DFT results

Compound & Symmetry & Case & experiment & Functional & Result \\
\hline
Mg3Li2Si2 & R3m & gap: own, wavelength: 589, thickness: 500 & - & r²SCAN with independent particles and r²SCANh's gap & polarization anisotropy of the absorption onset 0.03 eV; optical absorption coefficient α at 589 nm 7.34 per μm; maximum theoretical power conversion efficiency (PCE) of a solar absorber layer 500 nm thick 7.3 %; electronic contribution to the relative permittivity at the independent-particle level 13.15 \\
HfO2 & Pca21 & gap: G0W0, wavelength: 532, thickness: 500 & HfO2 (phase not stated): electronic permittivity = 4 (refractive index squared) & r²SCAN with independent particles and G0W0's gap & polarization anisotropy of the absorption onset 0.08 eV; optical absorption coefficient α at 532 nm 0.00 per μm; maximum theoretical power conversion efficiency (PCE) of a solar absorber layer 500 nm thick 0.0 %; electronic contribution to the relative permittivity at the independent-particle level 4.25; Vd 55.8 \\
Be5Te3Se2 & C2 & gap: HSE06, wavelength: 292, thickness: 500 & - & r²SCAN with independent particles and HSE06's gap & polarization anisotropy of the absorption onset 0.28 eV; optical absorption coefficient α at 292 nm 1.83 per μm; maximum theoretical power conversion efficiency (PCE) of a solar absorber layer 500 nm thick 0.2 %; electronic contribution to the relative permittivity at the independent-particle level 6.40; Vd 17.6 \\
GaInZnSe4 & I-4 & gap: own, wavelength: 589, thickness: 500 & - & r²SCAN with independent particles and r²SCANh's gap & polarization anisotropy of the absorption onset 0.08 eV; optical absorption coefficient α at 589 nm 0.00 per μm; maximum theoretical power conversion efficiency (PCE) of a solar absorber layer 500 nm thick 14.6 %; electronic contribution to the relative permittivity at the independent-particle level 6.41 \\
AlIn3P4 & P-43m & - & - & r²SCAN+rVV10 with independent particles and HSE06's gap & polarization anisotropy of the absorption onset 0.00 eV; electronic contribution to the relative permittivity at the independent-particle level 8.57; optical absorption coefficient α at 589 nm 1.15 per μm \\
KSbS2 & C2/c & - & - & r²SCAN with independent particles and HSE06's gap & polarization anisotropy of the absorption onset 0.61 eV; electronic contribution to the relative permittivity at the independent-particle level 6.09; maximum theoretical power conversion efficiency (PCE) of a solar absorber layer 500 nm thick 15.4 %; optical absorption coefficient α at 589 nm 0.00 per μm \\
rhombohedral FeF3 & R-3c & gap: HSE06, wavelength: 589, thickness: 500 & - & r²SCAN+rVV10 with independent particles and HSE06's gap & polarization anisotropy of the absorption onset 0.01 eV; optical absorption coefficient α at 589 nm 0.00 per μm; maximum theoretical power conversion efficiency (PCE) of a solar absorber layer 500 nm thick 0.0 %; electronic contribution to the relative permittivity at the independent-particle level 2.65; Vd 33.0 \\
GaBe2CuSe4 & I-4 & - & - & r²SCAN with independent particles and HSE06's gap & polarization anisotropy of the absorption onset 0.01 eV; electronic contribution to the relative permittivity at the independent-particle level 6.40 \\
SbSiTe3 & R-3 & - & - & r²SCAN with independent particles and HSE06's gap & polarization anisotropy of the absorption onset 0.13 eV; electronic contribution to the relative permittivity at the independent-particle level 13.64 \\
ZnSn3Nb2O9 & Cm & gap: HSE06, wavelength: 589, thickness: 500 & - & r²SCAN with independent particles and HSE06's gap & polarization anisotropy of the absorption onset 0.02 eV; optical absorption coefficient α at 589 nm 0.00 per μm; maximum theoretical power conversion efficiency (PCE) of a solar absorber layer 500 nm thick 1.9 %; electronic contribution to the relative permittivity at the independent-particle level 5.33 \\
MgHg2CdTe4 & I-42m & - & - & r²SCAN+rVV10 with independent particles and G0W0's gap & polarization anisotropy of the absorption onset 0.04 eV; electronic contribution to the relative permittivity at the independent-particle level 8.06; maximum theoretical power conversion efficiency (PCE) of a solar absorber layer 30 nm thick 10.9 %; optical absorption coefficient α at 589 nm 6.80 per μm \\
gallium(III) telluride & Cc & - & - & r²SCAN with independent particles and HSE06's gap & polarization anisotropy of the absorption onset 0.21 eV; electronic contribution to the relative permittivity at the independent-particle level 10.01; maximum theoretical power conversion efficiency (PCE) of a solar absorber layer 500 nm thick 18.9 %; optical absorption coefficient α at 589 nm 7.65 per μm \\
MgBa2Ge2O7 & P-42_1m & gap: HSE06, wavelength: 193, thickness: 500 & - & r²SCAN with independent particles and HSE06's gap & polarization anisotropy of the absorption onset 0.24 eV; optical absorption coefficient α at 193 nm 10.29 per μm; maximum theoretical power conversion efficiency (PCE) of a solar absorber layer 500 nm thick 0.0 %; electronic contribution to the relative permittivity at the independent-particle level 2.92; Vd 50.2 \\
zinc aluminate spinel & - & gap: HSE06, wavelength: 589, thickness: 500 & - & r²SCAN with independent particles and HSE06's gap & polarization anisotropy of the absorption onset 0.00 eV; optical absorption coefficient α at 589 nm 0.00 per μm; maximum theoretical power conversion efficiency (PCE) of a solar absorber layer 500 nm thick 0.0 %; electronic contribution to the relative permittivity at the independent-particle level 3.00; Vd 72.5 \\
Ta2ThO7 & C2/m & gap: G0W0, wavelength: 589, thickness: 500 & - & r²SCAN with independent particles and G0W0's gap & polarization anisotropy of the absorption onset 0.39 eV; optical absorption coefficient α at 589 nm 0.00 per μm; maximum theoretical power conversion efficiency (PCE) of a solar absorber layer 500 nm thick 0.0 %; electronic contribution to the relative permittivity at the independent-particle level 4.47; Vd 38.9 \\
V3Ca2O8 & C2/m & - & - & r²SCAN+U with independent particles and r²SCAN+U's gap & polarization anisotropy of the absorption onset 0.33 eV; electronic contribution to the relative permittivity at the independent-particle level 5.43; optical absorption coefficient α at 589 nm 3.71 per μm; maximum theoretical power conversion efficiency (PCE) of a solar absorber layer 30 nm thick 4.2 % \\